First-principles data

barium strontium titanium oxide (BaSrTi2O6) (R3m) by PBEsol (remark: doubtful: the cell and its end members may not have kept one structure) → mixing energy relative to BaTiO3 and SrTiO3 in the R3m structure 7.710 meV per atom